Computed values

[r2SCAN+rVV10] SnHg2GeAs4 in I-4, #82, H(i) center: binding energy of one added H atom = -0.80 eV, volume that one added H atom takes up = 16.4 Å³, change of the cell's net moment with one H atom added = 0.00 μB
[r2SCAN] MgGa2N2 in P63/mmc, interstitial H: binding energy of one added H atom = -1.78 eV, volume that one added H atom takes up = 1.5 Å³, change of the cell's net moment with one H atom added = 1 μB
[r2SCAN] V8Lu12C19 in R-3m, #166, H(i) center: binding energy of one added H atom = 1.09 eV, volume that one added H atom takes up = -1.2 Å³, change of the cell's net moment with one H atom added = 0.00 μB
[r2SCAN] Ta8Ti12Sc12C31 in Pm-3m, #221, H(i) center: binding energy of one added H atom = 1.53 eV, volume that one added H atom takes up = -0.6 Å³, change of the cell's net moment with one H atom added = -0.94 μB
[r2SCAN] Fe3Mn2Si3 in Cmcm, #63, H(i) center: binding energy of one added H atom = -0.04 eV, volume that one added H atom takes up = 0.0 Å³, change of the cell's net moment with one H atom added = -0.76 μB, net moment lost on adding one H atom = 0.76 μB
[r2SCAN+rVV10] PbTl4Te3 in I4/mcm, #140, H(i) center (remark: may include the filling of a band): binding energy of one added H atom = -1.31 eV
[r2SCAN] Ti2Ga5Ge in P4/nmm, interstitial H: binding energy of one added H atom = -0.71 eV, volume that one added H atom takes up = 3.1 Å³, change of the cell's net moment with one H atom added = 0.00 μB
[r2SCAN] Ni2ScTb2 in R-3, #148, H(i) center (remark: 4f moments left out): binding energy of one added H atom = 1.01 eV, volume that one added H atom takes up = -1.5 Å³, change of the cell's net moment with one H atom added = 0.00 μB
[r2SCAN] yttrium hexaboride (YB6) in Pm-3m, #221, H(i) center: binding energy of one added H atom = -1.43 eV, volume that one added H atom takes up = 5.0 Å³, change of the cell's net moment with one H atom added = 0.00 μB
[r2SCAN] CuIr7 in Fm-3m, #225, H(i) center: binding energy of one added H atom = -0.51 eV, volume that one added H atom takes up = 3.0 Å³, change of the cell's net moment with one H atom added = 0.00 μB
[r2SCAN] Ti3N in P6_322, #182, H(i) center: binding energy of one added H atom = 0.76 eV, volume that one added H atom takes up = -0.1 Å³, change of the cell's net moment with one H atom added = 0.00 μB
[r2SCAN] HfTa3SiB3O16 in P-4m2, interstitial H: binding energy of one added H atom = -1.42 eV, volume that one added H atom takes up = 5.7 Å³, change of the cell's net moment with one H atom added = 1 μB
[r2SCAN] Hf4Pt2In5 in P2/m, interstitial H: binding energy of one added H atom = 0.07 eV, volume that one added H atom takes up = 3.2 Å³, change of the cell's net moment with one H atom added = 0.00 μB
[r2SCAN] GaPd2Ca5 in I4/mcm, #140, H(i) center: binding energy of one added H atom = 0.76 eV, volume that one added H atom takes up = -4.7 Å³, change of the cell's net moment with one H atom added = 0.00 μB
[r2SCAN] Zr3N4 in C2/m, interstitial H (remark: may include the filling of a band): binding energy of one added H atom = -0.08 eV
[r2SCAN] ScPt4In in Amm2, interstitial H: binding energy of one added H atom = -0.34 eV, volume that one added H atom takes up = 3.7 Å³, change of the cell's net moment with one H atom added = 0.00 μB